First-principles data

LDA predicts that Be-substituted rocksalt MgO (4 Be_Mg per 16-f.u. cell) (one quasi-random cell, (001) film clamped to the lattice of NbN, space group P1, pseudocubic axes a ≤ b) (remark: not checked against measurements; the rock-salt cell is far from its ideal form; includes local shifts around the defects) has an average Mg polar off-centering along a of 0.051 angstrom, an average Mg polar off-centering along b of 0.035 angstrom and an average polar displacement of Mg along c of 0.058 angstrom.